r2SCAN+rVV10 predicts that amorphous B74N26 at 3.061 g/cm³ (remark: a learned potential made the glass; the glass is under strong stress; this method failed its lab check; its conductivities tend to be low) has a thermal conductivity at 300 K from Allen-Feldman theory of 2.24 W/(m·K) and a thermal diffusivity D at T = 300 K of 0.832 mm²/s.

r2SCAN+rVV10 predicts that amorphous Te-Se-Ge-Sn (35 at.% Se, 21 at.% Ge and 6 at.% Sn, balance Te) (remark: a learned potential made the glass; this method failed its lab check; its conductivities tend to be low) has a thermal conductivity at 300 K from Allen-Feldman theory of 0.127 W/(m·K) and a thermal diffusivity D at T = 300 K of 0.106 mm²/s.

r2SCAN+rVV10 predicts that amorphous Se-Sb-As-Ge (13 at.% Sb, 6 at.% As and 6 at.% Ge, balance Se) (remark: a learned potential made the glass; this method failed its lab check; its conductivities tend to be low) has a thermal conductivity at 300 K from Allen-Feldman theory of 0.140 W/(m·K) and a thermal diffusivity D at T = 300 K of 0.107 mm²/s.

r2SCAN+rVV10 gives amorphous Sn51In23Hf17Zn9 oxide (remark: a learned potential made the glass; this method failed its lab check; its conductivities tend to be low) a thermal conductivity at 300 K from Allen-Feldman theory of 0.801 W/(m·K) and a thermal diffusivity D at T = 300 K of 0.324 mm²/s.

r2SCAN+rVV10 gives amorphous LaHfON (37.1 at.% La, 3.2 at.% Hf, 54.9 at.% O and 4.8 at.% N) (remark: a learned potential made the glass; this method failed its lab check; its conductivities tend to be low) a thermal conductivity at 300 K from Allen-Feldman theory of 0.724 W/(m·K) and a thermal diffusivity D at T = 300 K of 0.352 mm²/s.

r2SCAN+rVV10 gives amorphous hafnium aluminum zirconium oxide (Al/(Hf+Al+Zr) = 0.29, Zr/(Hf+Al+Zr) = 0.12) (remark: a learned potential made the glass; this method failed its lab check; its conductivities tend to be low) a thermal conductivity at 300 K from Allen-Feldman theory of 0.865 W/(m·K) and a thermal diffusivity D at T = 300 K of 0.341 mm²/s.

r2SCAN+rVV10 gives amorphous tantalum gallium oxide (Ga/(Ta+Ga) = 0.37) (remark: a learned potential made the glass; this method failed its lab check; its conductivities tend to be low) a thermal conductivity at 300 K from Allen-Feldman theory of 0.635 W/(m·K) and a thermal diffusivity D at T = 300 K of 0.285 mm²/s.

r2SCAN+rVV10 predicts that amorphous Zr88Y12 oxide (remark: a learned potential made the glass; this method failed its lab check; its conductivities tend to be low) has a thermal conductivity at 300 K from Allen-Feldman theory of 1.08 W/(m·K) and a thermal diffusivity D at T = 300 K of 0.418 mm²/s.

r2SCAN+rVV10 predicts that amorphous Sb50Ga13Ge7S30 (remark: a learned potential made the glass; the alloy has partly unmixed; this method failed its lab check; its conductivities tend to be low) has a thermal conductivity at 300 K from Allen-Feldman theory of 0.175 W/(m·K) and a thermal diffusivity D at T = 300 K of 0.125 mm²/s.

r2SCAN+rVV10 predicts that amorphous Se-As-Te (31 at.% As and 11 at.% Te, balance Se) (remark: a learned potential made the glass; this method failed its lab check; its conductivities tend to be low) has a thermal conductivity at 300 K from Allen-Feldman theory of 0.144 W/(m·K) and a thermal diffusivity D at T = 300 K of 0.110 mm²/s.

r2SCAN+rVV10 gives amorphous Se-Ge-Si (39 at.% Ge and 17 at.% Si, balance Se) (remark: a learned potential made the glass; this method failed its lab check; its conductivities tend to be low) a thermal conductivity at 300 K from Allen-Feldman theory of 0.203 W/(m·K) and a thermal diffusivity D at T = 300 K of 0.140 mm²/s.

r2SCAN+rVV10 predicts that amorphous AlZrON (24.3 at.% Al, 17.6 at.% Zr, 30.8 at.% O and 27.3 at.% N) (remark: a learned potential made the glass; this method failed its lab check; its conductivities tend to be low) has a thermal conductivity at 300 K from Allen-Feldman theory of 1.04 W/(m·K) and a thermal diffusivity D at T = 300 K of 0.436 mm²/s.

r2SCAN+rVV10 predicts that amorphous Zn42Ga29Ge29 oxide (remark: a learned potential made the glass; this method failed its lab check; its conductivities tend to be low) has a thermal conductivity at 300 K from Allen-Feldman theory of 0.776 W/(m·K) and a thermal diffusivity D at T = 300 K of 0.306 mm²/s.

r2SCAN+rVV10 gives amorphous tantalum hafnium niobium oxide (Hf/(Ta+Hf+Nb) = 0.19, Nb/(Ta+Hf+Nb) = 0.08) (remark: a learned potential made the glass; this method failed its lab check; its conductivities tend to be low) a thermal conductivity at 300 K from Allen-Feldman theory of 0.686 W/(m·K) and a thermal diffusivity D at T = 300 K of 0.306 mm²/s.

r2SCAN+rVV10 gives amorphous Si:H (5 at.% H, ρ = 2.404 g/cm³) (remark: a learned potential made the glass; this method failed its lab check; its conductivities tend to be low) a thermal conductivity at 300 K from Allen-Feldman theory of 0.768 W/(m·K) and a thermal diffusivity D at T = 300 K of 0.437 mm²/s.

r2SCAN+rVV10 gives amorphous ITZO (In:Sn:Zn = 39:39:22) (remark: a learned potential made the glass; this method failed its lab check; its conductivities tend to be low) a thermal conductivity at 300 K from Allen-Feldman theory of 0.807 W/(m·K) and a thermal diffusivity D at T = 300 K of 0.319 mm²/s.

r2SCAN+rVV10 predicts that amorphous SiC$_{0.19}$ (ρ = 2.512 g/cm³) (remark: a learned potential made the glass; this method failed its lab check; its conductivities tend to be low) has a thermal conductivity at 300 K from Allen-Feldman theory of 0.766 W/(m·K) and a thermal diffusivity D at T = 300 K of 0.418 mm²/s.

r2SCAN+rVV10 predicts that amorphous Se-Sb-Ge-As (22 at.% Sb, 21 at.% Ge and 19 at.% As, balance Se) (remark: a learned potential made the glass; this method failed its lab check; its conductivities tend to be low) has a thermal conductivity at 300 K from Allen-Feldman theory of 0.160 W/(m·K) and a thermal diffusivity D at T = 300 K of 0.116 mm²/s.

r2SCAN+rVV10 predicts that amorphous HfSiON (23.8 at.% Hf, 14.6 at.% Si, 30.8 at.% O and 30.8 at.% N) (remark: a learned potential made the glass; this method failed its lab check; its conductivities tend to be low) has a thermal conductivity at 300 K from Allen-Feldman theory of 0.651 W/(m·K) and a thermal diffusivity D at T = 300 K of 0.291 mm²/s.

r2SCAN+rVV10 gives amorphous hafnium aluminum titanium oxide (Al/(Hf+Al+Ti) = 0.34, Ti/(Hf+Al+Ti) = 0.07) (remark: a learned potential made the glass; this method failed its lab check; its conductivities tend to be low) a thermal conductivity at 300 K from Allen-Feldman theory of 0.877 W/(m·K) and a thermal diffusivity D at T = 300 K of 0.346 mm²/s.

r2SCAN+rVV10 gives amorphous SiZrON (30.6 at.% Si, 5.8 at.% Zr, 45.2 at.% O and 18.4 at.% N) (remark: a learned potential made the glass; this method failed its lab check; its conductivities tend to be low) a thermal conductivity at 300 K from Allen-Feldman theory of 0.886 W/(m·K) and a thermal diffusivity D at T = 300 K of 0.465 mm²/s.

r2SCAN+rVV10 predicts that amorphous Nb69Ta18Ti13 oxide (remark: a learned potential made the glass; the cells have voids; this method failed its lab check; its conductivities tend to be low) has a thermal conductivity at 300 K from Allen-Feldman theory of 0.753 W/(m·K) and a thermal diffusivity D at T = 300 K of 0.353 mm²/s.

r2SCAN+rVV10 predicts that amorphous gallium indium tin zinc oxide (In/(Ga+In+Sn+Zn) = 0.36, Sn/(Ga+In+Sn+Zn) = 0.11, Zn/(Ga+In+Sn+Zn) = 0.08) (remark: a learned potential made the glass; this method failed its lab check; its conductivities tend to be low) has a thermal conductivity at 300 K from Allen-Feldman theory of 0.800 W/(m·K) and a thermal diffusivity D at T = 300 K of 0.314 mm²/s.

r2SCAN+rVV10 gives amorphous Si50Al32Hf18 oxynitride with 50% N (remark: a learned potential made the glass; this method failed its lab check; its conductivities tend to be low) a thermal conductivity at 300 K from Allen-Feldman theory of 0.919 W/(m·K) and a thermal diffusivity D at T = 300 K of 0.427 mm²/s.